With r2SCAN meta-GGA, we obtain for ZnCu<sub>2</sub>Si<sub>2</sub> (C2/m) (-2% biaxial strain in the (001) plane) a lattice constant a of 5.043 Å, a b lattice parameter of 6.268 Å, a c lattice constant of 4.709 Å, a crystallographic density D<sub>x</sub> of 5.739 g cm⁻³, a mean nearest-neighbor separation of 2.385 Å and a d<sub>min</sub>(Cu–first shell) of 2.355 Å.
With r2SCAN meta-GGA, we obtain for Cd5STe4 (R-3m) a formation energy per atom of -0.42 eV per atom.
Calculations on Sn<sub>3</sub>GeTe<sub>4</sub> (P2/c) (-1.5% uniaxial strain along [001]) with mBJ yield a computed smallest direct gap of 0.203 eV.
Calculations on trigonal InAlWO6 (P-31c, trigonal) with r2SCAN meta-GGA yield a lattice constant a of 4.992 Å, a c lattice constant of 9.194 Å, a crystallographic density D<sub>x</sub> of 7.058 g cm⁻³ and a mean nearest-neighbor separation of 1.932 Å.